Computed values

Cu(AsF₆)F (Imma) by r²SCAN → B/G 1.59, longitudinal sound velocity vL 3.13 km s⁻¹, transverse sound velocity 1.83 km s⁻¹, mean sound velocity vm 2.03 km s⁻¹, Debye temp. 250 K, minimum lattice thermal conductivity κ_min 0.65 W/(m K)